- clean Cu(110) single-crystal surface, ordered monolayer of the carboxylic acid C19H38O2 (R-COOH → RCOO* + ½ H2, R = octadecyl), molecular coverage 4.46 nm⁻², 2 per periodic cell: r2SCAN+rVV10 on rev-vdW-DF2 geometries (remark: not checked against measurements) work function of the unfunctionalized surface 4.55 eV
- bare WC(0001), ending in W, ordered monolayer of the carboxylic acid C5H10O2 (R-COOH → RCOO* + ½ H2, R = butyl), molecular coverage 4.55 nm⁻², 1 per periodic cell: r2SCAN+rVV10 on rev-vdW-DF2 geometries (remark: not checked against measurements) work function of the unfunctionalized surface 5.15 eV
- bare Ir(111), ordered monolayer of the phosphonic acid C8H19O3P (R-PO(OH)2 → RPO3* + H2, R = octyl), 4.49 molecules per nm², 2 per cell: rev-vdW-DF2 (remark: not checked against measurements) work function of the unfunctionalized surface 5.79 eV
- bare Al(111), ordered monolayer of the carboxylic acid C12H24O2 (R-COOH → RCOO* + ½ H2, R = undecyl), 4.84 molecules per nm², 1 per cell: optB88-vdW on rev-vdW-DF2 geometries (remark: not checked against measurements; noisy by about 0.05 eV) work function of the unfunctionalized surface 4.26 eV
- bare Ni(111), ordered monolayer of the phosphonic acid C11H25O4P (R-PO(OH)2 → RPO3H* + ½ H2, R = 11-hydroxyundecyl), 3.21 molecules per nm², 1 per cell: optB88-vdW on rev-vdW-DF2 geometries (remark: not checked against measurements; noisy by about 0.05 eV) work function of the unfunctionalized surface 5.38 eV
- adsorbate-free RuAl(110), ordered monolayer of the carboxylic acid C7HF5O2 (R-COOH → RCOO* + ½ H2, R = pentafluorophenyl), molecular coverage 3.19 nm⁻², 2 per periodic cell: optB88-vdW on rev-vdW-DF2 geometries (remark: not checked against measurements; r2SCAN+rVV10's magnetism here may be an artefact; noisy by about 0.05 eV) work function of the unfunctionalized surface 4.92 eV
- bare Re(0001), ordered monolayer of the thiol C6H6S (R-SH → RS* + ½ H2, R = phenyl), 3.81 molecules per nm², 2 per cell: r2SCAN+rVV10 on rev-vdW-DF2 geometries (remark: not checked against measurements) work function of the unfunctionalized surface 5.18 eV
- clean Ag(111) single-crystal surface, ordered monolayer of the carboxylic acid C12H24O2 (R-COOH → RCOO* + ½ H2, R = undecyl), molecular coverage 5.56 nm⁻², 2 per periodic cell: optB88-vdW on rev-vdW-DF2 geometries (remark: not checked against measurements; noisy by about 0.05 eV) work function of the unfunctionalized surface 4.79 eV
- clean Pd(111) single-crystal surface, ordered monolayer of the thiol C8H18S (R-SH → RS* + ½ H2, R = octyl), molecular coverage 3.81 nm⁻², 1 per periodic cell: optB88-vdW on rev-vdW-DF2 geometries (remark: not checked against measurements; r2SCAN+rVV10's magnetism here may be an artefact; noisy by about 0.05 eV) work function of the unfunctionalized surface 5.60 eV
- bare Ru(10-10), ordered monolayer of the thiol C12H26S (R-SH → RS* + ½ H2, R = dodecyl), 4.36 molecules per nm², 1 per cell: optB88-vdW on rev-vdW-DF2 geometries (remark: not checked against measurements; noisy by about 0.05 eV) work function of the unfunctionalized surface 5.05 eV
- clean Rh(111) single-crystal surface, ordered monolayer of the thiol C11H22S (R-SH → RS* + ½ H2, R = undec-10-enyl), molecular coverage 4.6 nm⁻², 2 per periodic cell: optB88-vdW on rev-vdW-DF2 geometries (remark: not checked against measurements; noisy by about 0.05 eV) work function of the unfunctionalized surface 5.47 eV
- clean Au(111) single-crystal surface, ordered monolayer of the phosphonic acid C11H26NO3P (R-PO(OH)2 → RPO3H* + ½ H2, R = 11-aminoundecyl), molecular coverage 3.92 nm⁻², 2 per periodic cell: optB88-vdW on rev-vdW-DF2 geometries (remark: not checked against measurements; noisy by about 0.05 eV; without the herringbone reconstruction) work function of the unfunctionalized surface 5.51 eV
- unpassivated θ-TaN(0001), Ta-terminated, ordered monolayer of the amine C4H11N (R-NH2 → RNH2*, R = butyl), molecular coverage 5.38 nm⁻², 2 per periodic cell: BEEF-vdW on rev-vdW-DF2 geometries (remark: not checked against measurements) work function of the unfunctionalized surface 5.25 eV
- uncoated W2N(001) in the tetragonal β-Mo2N structure type, ordered monolayer of the amine C8H19N (R-NH2 → RNH2*, R = octyl), molecular coverage 5.46 nm⁻², 1 per periodic cell: BEEF-vdW on rev-vdW-DF2 geometries (remark: not checked against measurements) work function of the unfunctionalized surface 4.18 eV
- clean Ta(110) single-crystal surface, ordered monolayer of the alcohol C12H26O (R-OH → RO* + ½ H2, R = dodecyl), molecular coverage 3.72 nm⁻², 2 per periodic cell: optB88-vdW on rev-vdW-DF2 geometries (remark: not checked against measurements; noisy by about 0.05 eV) work function of the unfunctionalized surface 5.00 eV
- bare RuO2(110), ordered monolayer of the amine C6H7N (R-NH2 → RNH2*, R = phenyl), 5.1 molecules per nm², 2 per cell: BEEF-vdW on rev-vdW-DF2 geometries (remark: not checked against measurements; r2SCAN+rVV10's magnetism here may be an artefact) work function of the unfunctionalized surface 5.78 eV
- adsorbate-free TiC(100), ordered monolayer of the amine C12H27N (R-NH2 → RNH2*, R = dodecyl), molecular coverage 4.29 nm⁻², 2 per periodic cell: optB88-vdW on rev-vdW-DF2 geometries (remark: not checked against measurements; noisy by about 0.05 eV) work function of the unfunctionalized surface 4.70 eV
- bare TiN(100), ordered monolayer of the phosphonic acid C6H2F5O3P (R-PO(OH)2 → RPO3H* + ½ H2, R = pentafluorophenyl), 3.2 molecules per nm², 2 per cell: optB88-vdW on rev-vdW-DF2 geometries (remark: not checked against measurements; noisy by about 0.05 eV) work function of the unfunctionalized surface 3.19 eV
- bare NiAl(110), ordered monolayer of the thiol C12H26S (R-SH → RS* + ½ H2, R = dodecyl), 3.46 molecules per nm², 2 per cell: optB88-vdW on rev-vdW-DF2 geometries (remark: not checked against measurements; noisy by about 0.05 eV) work function of the unfunctionalized surface 4.90 eV
- clean Mo(110) single-crystal surface, ordered monolayer of the carboxylic acid C12H22O2 (R-COOH → RCOO* + ½ H2, R = undec-10-enyl), molecular coverage 3.58 nm⁻², 1 per periodic cell: r2SCAN+rVV10 on rev-vdW-DF2 geometries (remark: not checked against measurements) work function of the unfunctionalized surface 4.76 eV
- bare Pt(111), ordered monolayer of the carboxylic acid C12H24O2 (R-COOH → RCOO* + ½ H2, R = undecyl), 3.75 molecules per nm², 1 per cell: optB88-vdW on rev-vdW-DF2 geometries (remark: not checked against measurements; noisy by about 0.05 eV) work function of the unfunctionalized surface 6.00 eV
- uncoated beta-Mo2N(001), ordered monolayer of the amine C4H11N (R-NH2 → RNH2*, R = butyl), molecular coverage 3.69 nm⁻², 2 per periodic cell: r2SCAN+rVV10 on rev-vdW-DF2 geometries (remark: not checked against measurements; r2SCAN+rVV10's magnetism here may be an artefact) work function of the unfunctionalized surface 3.80 eV
- bare Ti(0001), ordered monolayer of the thiol C4H10S (R-SH → RS* + ½ H2, R = butyl), 4.49 molecules per nm², 1 per cell: BEEF-vdW on rev-vdW-DF2 geometries (remark: not checked against measurements; r2SCAN+rVV10's magnetism here may be an artefact) work function of the unfunctionalized surface 4.53 eV